{"compound": "Co3Ag3Cu", "space_group": "R3m", "method": "PBEsol", "lowest optical phonon at the zone centre (negative if imaginary) [cm⁻¹]": 43.40}